Calculated properties

Within r2SCAN, the Ca5Cu6O12 (001) surface [#13] (terminated by a half layer of Cu over O and Ca, from the bulk band edges) is found to have an E_vac − E_VBM of 4.30 eV. Interstitial H in RbMgAsI6 [P312] was studied in r2SCAN+rVV10 with HSE06 band edges, where its unpaired-electron count n_unp at a net charge of +1 equals 0.00, its unpaired-electron count n_unp at a net charge of 0 equals 1 and its unpaired-electron count n_unp at a net charge of -1 equals 0.00. An isolated Cu solute atom in praseodymium monoarsenide (PrAs) [#225] was studied in r2SCAN+rVV10 (remark: it replaces As; with a chemical potential of -3.55 eV for the replaced atom), where its solution energy relative to the elemental solute equals 0.15 eV. Si on Se's site in SiSe2 [I4/mcm] was studied in r2SCAN+rVV10 with HSE06 band edges (remark: further charges may be stable), where its acceptor ionization energy (0/−1) equals 1.58 eV and its (0/−1) defect level below the bottom of the conduction band equals 0.92 eV. the orthorhombic strontium metaplumbate (100) surface [#62] (terminated by 2 O over SrO, from the bulk band edges) was studied in HSE06, where its E_vac − E_VBM equals 7.15 eV. Al on Si's site in LiAlSi2O6 [C2/c] (in the growth that favours it most) was studied in r2SCAN with HSE06 band edges, where its ΔHf (EF = E_VBM + Eg/2) equals 0.05 eV. Within r2SCAN, a neutral Au vacancy in Sc2Mg2Cu2AuZn [P-4m2] (Au-rich) is found to have an E_f (unrelaxed) of 2.19 eV and a variation of the total magnetic moment of 0.0 μB. MoSeS [P-3m1] was studied in r2SCAN+rVV10, where its shortest Mo–S distance equals 2.41 Å and its shortest Mo–Se distance equals 2.52 Å. Within r2SCAN with HSE06 band edges, Mg on In's site in YIn3S6 [P21/m] (site 2e at 0.6 0.25 0.17) is found to have an unpaired-electron count n_unp at a net charge of +1 of 0.00, an unpaired-electron count n_unp at a net charge of 0 of 1 and an unpaired-electron count n_unp at a net charge of -1 of 0.00. A random alloy of Sc0.5La0.5Pd3 [Pm-3m] was studied in r2SCAN, where its average Sc–Pd nearest-neighbor distance equals 2.84 Å and its average La–Pd nearest-neighbor distance equals 2.94 Å. Within r2SCAN with HSE06 band edges, a vanadium substitutional on beryllium in ordered BeSiAs0.5P1.5 [#5] (in the growth that favours it most) (remark: further charges may be stable) is found to have a ΔHf (EF = E_VBM + Eg/2) of 1.69 eV. Within r2SCAN+rVV10 with HSE06 band edges, Sb on Ge's site in Ag2CdGeTe2Se2 [C2] (in the growth that favours it most) is found to have a ΔHf (EF = E_VBM + Eg/2) of 1.04 eV.